Calculated properties

Task: estimate the r2SCAN+rVV10 result for Al1 Ga1 Se3 (R3m, #160).
Answer: energy of formation -0.83 eV per atom

Q: What does DFT (r2SCAN) give for YO (yttrium(II) oxide) (R3̄m, #166)?
A: The energy of formation is -3.14 eV per atom.

Task: estimate the r2SCAN+rVV10 result for MgZn2Cl6 (P-31m).
Answer: energy of formation -1.68 eV per atom

Task: estimate the r2SCANh result for Ge15 O32 Pt1 (C2, #5).
Answer: energy of formation -1.72 eV per atom

Task: estimate the r2SCAN+rVV10 result for NbInB (Cmcm).
Answer: energy of formation -0.39 eV per atom

Q: What does r2SCAN+rVV10 give for Ba2 Bi1 In1 S5 (Cmc2₁, #36)?
A: The energy of formation is -1.52 eV per atom.

Q: What does hybrid DFT (HSE06) give for C2 Mg1 O6 Sn1 (R3̄, #148)?
A: The energy of formation is -1.69 eV per atom.

Q: What does DFT (r2SCAN) give for ScW2Mo (F-43m)?
A: The energy of formation is 0.21 eV per atom.

Task: estimate the r2SCAN+rVV10 result for Ga1 Na1 Te2 (P3m1, #156).
Answer: energy of formation -0.51 eV per atom

Task: estimate the DFT (r2SCAN) result for Ga23 Mg1 Ru8 (Cm, #8).
Answer: energy of formation -0.31 eV per atom

Q: What does DFT (r2SCAN) give for O4 Si2 Tl1 (R3̄m, #166)?
A: The energy of formation is -2.47 eV per atom.

Q: What does DFT (r2SCAN) give for Cr2 Mo2 O12 V1 (Pbcn, #60)?
A: The energy of formation is -2.21 eV per atom.

Q: What does DFT (r2SCAN) give for TlMgF₃ (thallium magnesium trifluoride) (Fd3̄m, #227)?
A: The energy of formation is -3.03 eV per atom.

Task: estimate the DFT (r2SCAN) result for As1 Cs1 Ir1 Pt1 Si1 (C222₁, #20).
Answer: energy of formation -0.55 eV per atom

Task: estimate the r2SCAN+rVV10 result for Ge1 Si3 (P3̄m1, #164).
Answer: energy of formation 0.02 eV per atom

Q: What does r2SCAN+U give for Co8 F1 I1 O31 S7 (Pm, #6)?
A: The energy of formation is -1.46 eV per atom.

Task: estimate the r2SCANh result for Be7 Cu15 Na1 Si8 Te32 Zn1 (P1, #1).
Answer: energy of formation -0.25 eV per atom

Q: What does r2SCAN+rVV10 give for Mg1 Sb2 Te2 (R3̄m, #166)?
A: The energy of formation is -0.29 eV per atom.

Task: estimate the r2SCAN+rVV10 result for Cs7 Sb1 Te2 (P2/m, #10).
Answer: energy of formation -0.96 eV per atom

Q: What does hybrid DFT (HSE06) give for Sr2ScNbO6 (P21/c)?
A: The energy of formation is -3.24 eV per atom.

Task: estimate the r2SCAN+U result for Ge1 O12 Rb2 Te3 (R3̄m, #166) (no spin).
Answer: energy of formation -1.53 eV per atom

Task: estimate the r2SCAN+rVV10 result for CaLa2Te4 (R-3m).
Answer: energy of formation -1.78 eV per atom

Task: estimate the DFT (r2SCAN) result for Sr2Sb2O7 (Imma).
Answer: energy of formation -2.33 eV per atom

Task: estimate the DFT (r2SCAN) result for y-YDS.
Answer: energy of formation -3.50 eV per atom

Q: What does DFT (r2SCAN) give for Be2PoTe (Pna21)?
A: The energy of formation is -0.29 eV per atom.

Q: What does DFT (r2SCAN) give for FeSi-type PdAl?
A: The energy of formation is -0.93 eV per atom.
In the lab, PdAl (phase not stated) shows a formation enthalpy of -39 kcal/mol (298 K).

Task: estimate the DFT (r2SCAN) result for As3 Be2 P1 Si2 (C2, #5).
Answer: energy of formation -0.33 eV per atom

Task: estimate the r2SCAN+rVV10 result for Hg1 Mg30 Se31 Zn1 (Cm, #8).
Answer: energy of formation -1.39 eV per atom

Q: What does r2SCAN+U+rVV10 give for Cu3 O4 (C2/m, #12)?
A: The energy of formation is -0.51 eV per atom.

Q: What does DFT (r2SCAN) give for Cd5 Cu2 In1 S8 (Pm, #6)?
A: The energy of formation is -0.66 eV per atom.

Task: estimate the r2SCANh result for Mg7 N16 Sr1 Zn16 (P3̄m1, #164).
Answer: energy of formation -0.32 eV per atom

Task: estimate the DFT (r2SCAN) result for Co2 Ge1 Zr1 (Pnma, #62).
Answer: energy of formation -0.35 eV per atom